* GaAl2BSb4 in R3m, no. 160: r2SCAN+SOC average volume per atom 26.5 Å³ per atom
* La-Ca-Al compound La2CaAl in P4mm, no. 99: PBEsol compression modulus 29 GPa
* orthorhombic ZnGeN2 in Pna2_1, no. 33: PBEsol orientationally averaged electronic relative permittivity ε_r,∞ 6.058, zero-frequency electronic refractive index (directional average) 2.461; vs experimental value: ZnGeN2 (Pna21): refractive index = 2.46 (film, at 632.8 nm, along c, ellipsometry)
* platinum fluoride PtF3 in R-3c, no. 167: PBEsol lowest optical phonon frequency at Γ (imaginary shown as negative) 101.0 cm^-1
* scandium gold sulfide Sc5AuS8 in F-43m, no. 216: PBEsol (remark: doubtful) orientationally averaged electronic relative permittivity ε_r,∞ 9.033, mean κ_lat (T = 300 K) 1.095 W/mK, Tr(κ_L)/3 at room temperature with zero isotopic mass variance 1.096 W/mK, zero-frequency electronic refractive index (directional average) 3.006
* barium scandium zirconium oxide Ba3Sc2ZrO9 in P-3m1, no. 164: MACE-MPA-0 (machine-learned potential) G_H 54.26 GPa, modulus of elasticity (Hill average) 141.8 GPa, single-crystal elastic constant C11 191.2 GPa, single-crystal elastic constant C12 82.80 GPa, single-crystal elastic constant C13 92.92 GPa, single-crystal elastic constant C33 179.4 GPa
* La2AsSe in Pmmn, no. 59: r²SCAN (remark: without LO-TO splitting) maximum zone-center phonon frequency (no LO-TO splitting) 176 cm^-1
* Ni4AgSb in C2/m: r²SCAN electronic density of states near the Fermi level (within about 0.2 eV) 0.811 states/eV per atom
* Cd2Hg2ZnTe5 in Imm2: r²SCAN lowest optical phonon frequency at Γ (imaginary shown as negative) 17.41 cm^-1, mean κ_lat (T = 300 K) 1.097 W/mK, Tr(κ_L)/3 at room temperature with zero isotopic mass variance 1.104 W/mK
* scandium indium nitride Sc2InN3 in P2_1/m, no. 11: r²SCAN Debye temperature Θ_D from the average sound velocity 688.5 K
* Br3F in Cmc2_1, no. 36, under 4 GPa pressure: HSE06+D3 average volume per atom 23.4 Å³ per atom
* titanium sulfide Ti2S in P-3m1, no. 164, using the Hf2S cell parameters: r2SCAN-L electronic density of states near the Fermi level (within about 0.2 eV) 0.625 states/eV per atom, average Fermi velocity 1.906 10⁵ m/s